First-principles data

wet-etch step in which HF in water breaks the Si-Ge bond of the SiGe cluster model SiH2(OH)-GeH3, 3 further explicit waters, etchant at 1 mol/L, associative path by DLPNO-CCSD(T)/CBS//B3LYP-D4 plus ωB97M-V/SMD solvation (remark: this method missed its lab check) → Gibbs energy of the reactant complex relative to the separated reactants (25 °C) 23.3 kJ/mol, Gibbs energy of the first intermediate relative to the separated reactants (adduct, 25 °C) 69.8 kJ/mol, Gibbs energy of the second transition state relative to the separated reactants (Si-Ge breaks, 25 °C) 66.6 kJ/mol, Gibbs energy of the second intermediate relative to the separated reactants (with the bond broken and a new group on the center, 25 °C) 54.8 kJ/mol, Gibbs energy of the product complex relative to the separated reactants (25 °C) -86.0 kJ/mol
amorphous SiO2 surface bearing 4.1 OH groups per nm², reaction O-[C4H12NSi]* + MoOCl4 → O-MoCl4(O[C4H12NSi])* at a full inhibitor layer of bis(dimethylamino)dimethylsilane (bound by SiMe2(NMe2)2 + H* → SiC4H12N* + C2H7N; 2.1 per nm²), less one molecule per cell,, 1.45 nm² cell by rev-vdW-DF2//r2SCAN+rVV10 (remark: not checked against measurements; one patch of a glass that a learned potential made; the adsorbed precursor is ionized, so this holds only at about one per cell; the reference layer relaxed to a lower form; the slab has a lower form) → activation barrier (from the adsorbed state) 2.23 eV
cubic diamond (C), C_i center, charge -1, spin 1/2, about C2v symmetry, nucleus: C with 4 C at 1.40 to 1.58 Å, 2.2 Å from the atom with the most spin, mean of 2 alike by r2SCAN on HSE06 geometries (remark: in a test radical the isotropic part was over 25% off the all-electron value) → isotropic ¹³C hyperfine coupling a 71.5 MHz, axial ¹³C hyperfine coupling b (A∥ = a + 2b) 5.66 MHz
gas-phase ion-pair formation e⁻ + RuMeF3 → RuMeF2⁺ + F⁻ + e⁻ by r2SCAN-D4//ωB97X-D3(BJ) (remark: not checked against measurements; a ground state's spin is unsure) → thermochemical threshold energy at 0 K 9.56 eV
the gas-phase dissociative electron attachment e⁻ + Hf(MeCp)2Me → Hf(MeCp)2 + CH3⁻ by ωB97M-V//ωB97X-D3(BJ) (remark: not checked against measurements; a ground state's spin is unsure) → thermochemical threshold energy at 0 K 3.32 eV
NbAs (I4_1md), isolated 2.36 nm thick (001) slab, 16 atomic layers, unlike faces with the top one Nb-terminated, 300 K, current along the less conductive in-plane <100> axis by PBEsol on rescaled r2SCAN geometries (remark: not checked against measurements) → ballistic conductance per width 7.95 G₀/nm, ballistic conductance per cross-sectional area 0.264 ×10¹⁵ S/m², ratio to the bulk's ballistic conductance per area 4.85, ratio to the bulk's conductivity (at the same constant relaxation time) 3.41, share of the ballistic conductance in the majority spin channel 51 %
clean Mo(110) surface, reaction Si(nPr)(OMe)3 → SiC5H13O2* + CH2O* + H* (in which further bonds part too; Si(nPr)(OMe)3 = trimethoxy(propyl)silane), 1.12 nm² cell by optB88-vdW//r2SCAN+rVV10 (remark: r2SCAN+rVV10 missed its lab check on barriers) → transition-state energy (relative to the separated reactants) -1.31 eV, largest barrier from a minimum on the path itself 0.62 eV
Co(CO)4* dissociation into Co(CO)3* and CO* on Co(0001) by harmonic transition-state theory on optB88-vdW//rev-vdW-DF2 (remark: the same calculation in rev-vdW-DF2 missed its lab check on barriers; it probably has a faster way to split; further bonds break past the saddle) → log10 of the reaction probability per collision from the gas (300 °C) 0.0